Calculations on Ti3NbMn3 (space group P-6m2) with Meep, on r2SCAN yield a wire-grid PER at 365 nm of 32.5 dB and a wire-grid transmission for the passed polarisation at 365 nm of 66 %.
With DFT (r2SCAN), we obtain for the (001) surface of Ni2B (space group Pnma) (no spin) a surface formation energy of 2.33 J/m².
Calculations on BiY3S6 (space group No. 11) (temperature: 300) with hybrid DFT (HSE06) yield a κL,c (300 K, BTE, HSE06) of 1.35 W m⁻¹ K⁻¹.
With DFT (r2SCAN), we obtain for the (10-12) surface of Zr3Nb2Ge3 (space group P63/mcm) a surface formation energy of 2.08 J/m².